Calculations on the Ga PKA in cubic gallium monophosphide (F-43m) (struck atom bonded to 4 P, 14.3 eV transferred, single event, 144 atoms per cell, 0 K, initial momentum ~3° off [110] and 38° off the direction to a bonded atom, Ga lying 3.9 Å downrange at a lateral offset of 0.2 Å) with r2SCAN molecular dynamics yield a recoil atom displacement after 59.74 fs of 2.52 Å, a recoil atom displacement after 88.52 fs of 2.96 Å, a recoil atom displacement after 131.21 fs of 3.40 Å, a recoil atom displacement after 195.5 fs of 3.67 Å, a recoil atom displacement after 289.42 fs of 3.76 Å and a recoil atom displacement after 435.51 fs of 4.81 Å.